DFT results

Calculations on TlUSe2Cl (P21/m) with r2SCAN+rVV10 yield a maximum local spin magnetic moment μ_spin within a sphere of 1.87 μB. With r²SCAN, we obtain for CaLaC₄ (C2/m) an elastic stiffness C11 of 190 GPa, an elastic stiffness C12 of 28.9 GPa, an elastic stiffness C13 of 82.3 GPa, an elastic stiffness C22 of 128 GPa, an elastic stiffness C23 of 37.4 GPa and an elastic stiffness C33 of 101 GPa. With r²SCAN, we obtain for AuF4 (Fdd2) a mean atoms-in-molecules (AIM) basin volume for Au of 13.3 Å3 and a mean atoms-in-molecules (AIM) basin volume for F of 14.0 Å3. Calculations on Nb₅VIr₂ (P-4m2) with r²SCAN yield a real part of the dielectric constant at a wavelength of 633 nm of -3.0 and an imaginary dielectric function ε2(633 nm) of 40. With r2SCAN+rVV10, we obtain for RbTl₂SmBr₆ (R3) (remark: 4f levels left out) an E_hull of 71 meV per atom and a ρ of 4.84 g/cc. Calculations on KU₂Se₆ (Immm) with r2SCAN+rVV10 yield a mean atoms-in-molecules (AIM) basin volume for K of 21.0 Å3, a mean atoms-in-molecules (AIM) basin volume for U of 19.8 Å3 and a mean atoms-in-molecules (AIM) basin volume for Se of 30.1 Å3. With r2SCAN+U+rVV10, we obtain for CsBiFeCl₆ (C2) a mean atoms-in-molecules (AIM) basin volume for Cs of 39.1 Å3, a mean atoms-in-molecules (AIM) basin volume for Bi of 20.4 Å3, a mean atoms-in-molecules (AIM) basin volume for Fe of 11.0 Å3 and a mean atoms-in-molecules (AIM) basin volume for Cl of 33.2 Å3. Calculations on Ca₃CdBr₆Cl₂ (C2/m) with HSE06 yield a computed minimum vertical gap between the valence and conduction bands of 4.50 eV and a computed band gap with SOC of 4.42 eV. Calculations on YIrSn (P-62m) with r²SCAN yield a mean atoms-in-molecules (AIM) basin volume for Y of 14.8 Å3, a mean atoms-in-molecules (AIM) basin volume for Ir of 26.8 Å3 and a mean atoms-in-molecules (AIM) basin volume for Sn of 21.6 Å3. Calculations on SrIrCuGe₂ (I-4m2) with r²SCAN yield a mean atoms-in-molecules (AIM) basin volume for Sr of 17.8 Å3, a mean atoms-in-molecules (AIM) basin volume for Ir of 23.5 Å3, a mean atoms-in-molecules (AIM) basin volume for Cu of 14.3 Å3 and a mean atoms-in-molecules (AIM) basin volume for Ge of 19.6 Å3. With r²SCAN, we obtain for Rb₂ScInO₄ (P-3m1) an energy spacing of the two uppermost valence bands of 0.00 eV. With r²SCAN, we obtain for Tb₃Al (Pm-3m) a bare intraband plasma frequency ħω_p of 3.74 eV, a first (lowest) plasmon energy of 12.90 eV, a −ε1/ε2 at 633 nm of 0.65, a solar absorptance of an opaque sample of 40 %, a daylight transmittance of a 10 nm film of 27 % and a mean imaginary part of the interband dielectric function from 800 to 2500 nm of 29. Calculations on MnCr₂TaO₈ (Cmmm) with r2SCAN+U yield a Vzz(Mn) of 0.86 ×10²¹ V/m², an asymmetry parameter of the electric field gradient at Mn of 0.83, a Mn quadrupolar coupling constant CQ (absolute value) of 6.83 MHz, a frequency of the uppermost Mn NQR line of 1.86 MHz, a Vzz(Cr) of -4.79 ×10²¹ V/m² and an asymmetry parameter of the electric field gradient at Cr of 0.77. Calculations on PtGeO₄ (P2/m) with r²SCAN yield a ratio of bulk modulus to shear modulus of 2.14, a longitudinal acoustic velocity of 6.67 km/s, a S-wave velocity VS of 3.58 km/s, a Debye sound velocity vD of 3.99 km/s, a Debye temperature TD of 550 K and a glass limit of κ_lat of 1.6 W/(m·K). With r²SCAN, we obtain for Rh₂FeIn (P4/mmm) an In quadrupolar coupling constant CQ (absolute value) of 43.3 MHz and a frequency of the uppermost In NQR line of 7.22 MHz. With r²SCAN, we obtain for CaCrRhP₂ (I-4m2) a maximum local spin magnetic moment μ_spin within a sphere of 2.57 μB. With HSE06, we obtain for Sc3IrO6 (R-3) a computed band gap Eg of 3.87 eV. With r²SCAN, we obtain for Sc6CrS8 (I4/mmm) an atomic volume of 18.6 Å^3/atom. Calculations on Mg2Ir3PtGe4 (P-4m2) with r²SCAN yield a free-carrier plasma frequency of 4.01 eV, an rms Fermi velocity ⟨v_F²⟩^(1/2) of 5.16 ×10⁵ m/s, a resistivity–mean free path product (ρλ) of 16.8 ×10⁻¹⁶ Ω m², a smallest principal plasma frequency of 2.95 eV, a maximum plasma frequency of 4.44 eV and a figure of merit ρλ along the optimal transport axis of 13.5 ×10⁻¹⁶ Ω m². Calculations on Y3Au2In (P4/mmm) with r²SCAN yield a hyperbolic spectral bandwidth Δ(ħω) of 0.00 eV and a mean imaginary part of the interband dielectric function from 800 to 2500 nm of 30. Calculations on Na2CuFeF7 (Cc) with r2SCAN+U shifted to the HSE06 gap yield a n(0) of 1.46, a high-frequency dielectric constant of 2.14, a RI at 589 nm of 1.48, a long-wavelength Δn of 0.028, a 589 nm birefringence of 0.032 and a constringence of 42. Calculations on SrYPdSe₃ (Cmcm) with r²SCAN yield a real part of the dielectric constant at a wavelength of 633 nm of 6.1 and an imaginary dielectric function ε2(633 nm) of 1.7. Calculations on barium cobalt vanadate (R-3) with r2SCAN+U yield an elastic stiffness C11 of 174 GPa, an elastic stiffness C12 of 79.2 GPa, an elastic stiffness C13 of 47.6 GPa, an elastic stiffness C33 of 70.5 GPa, an elastic stiffness C44 of 45.8 GPa and an elastic stiffness C14 of -8.0 GPa. With r²SCAN, we obtain for Li₂(SH)(SeH) (Pmc2₁) an effective electron mass in the c direction of 0.21 m_0, an electron effective mass along b of 1.2 m_0 and an effective mass of electrons along the crystallographic a axis of 1.4 m_0.